formula	system	functional	remark	result
amorphous SiO2 with 4.1 OH per nm²	C atom (in a molecule with no bond to the surface; bonded to 3 H and O; one of 3 alike) of intact adsorbed Si(nPr)(OMe)3, coverage 0.69 per nm²	r2SCAN ΔSCF on r2SCAN+rVV10 geometries	not checked against measurements; one small patch, and a learned potential made the glass; the surface is metastable, as it has a lower form	core-level C 1s binding-energy shift (relative to C bonded to 3 H and O in gaseous Si(nPr)(OMe)3, a mean over 3 such atoms) -0.03 eV; initial-state part of the C 1s shift (relative to C bonded to 3 H and O in gaseous Si(nPr)(OMe)3, a mean over 3 such atoms) 0.60 eV; final-state (screening) part of the C 1s shift (relative to C bonded to 3 H and O in gaseous Si(nPr)(OMe)3, a mean over 3 such atoms) -0.63 eV
HfO2(-111) (monoclinic, hydroxylated, 2.3 terminal OH nm⁻² + 2.3 bridging OH nm⁻²)	C atom (bonded to 3 H and N; one of 4 alike) of intact adsorbed Mo(NtBu)2(NMe2)2, coverage 0.57 per nm²	PBEsol ΔSCF on r2SCAN+rVV10 geometries	not checked against measurements	core-level C 1s binding-energy shift (relative to C bonded to 3 H and N in gaseous Mo(NtBu)2(NMe2)2) -0.90 eV
hydroxylated α-Al2O3(0001) termination with 15.3 μ-OH/nm²	C atom (in a molecule with no bond to the surface; bonded to 2 H and 2 C; one of 2 alike) of intact adsorbed tricarbonyl(1,3-cyclohexadiene)ruthenium, coverage 0.73 per nm²	r2SCAN ΔSCF on r2SCAN+rVV10 geometries	not checked against measurements	core-level C 1s binding-energy shift (relative to C bonded to 2 H and 2 C in gaseous Ru(chd)(CO)3) -0.79 eV; initial-state part of the C 1s shift (relative to C bonded to 2 H and 2 C in gaseous Ru(chd)(CO)3) -0.19 eV; final-state (screening) part of the C 1s shift (relative to C bonded to 2 H and 2 C in gaseous Ru(chd)(CO)3) -0.60 eV
β-Si3N4(0001) (6.0 NH2/nm², 6.0 NH/nm²)	C atom (in C5H7O2, which has no bond to the surface; bonded to 3 H and C; one of 2 alike) of reacted acetylacetone (enol) (split into C5H7O2 (with no bond to the surface) and H (on N)), coverage 0.67 per nm²	HSE06 ΔSCF on r2SCAN+rVV10 geometries	not checked against measurements; other products may be lower	core-level C 1s binding-energy shift (relative to C bonded to 3 H and C in gaseous Hacac, a mean over 2 such atoms) -2.14 eV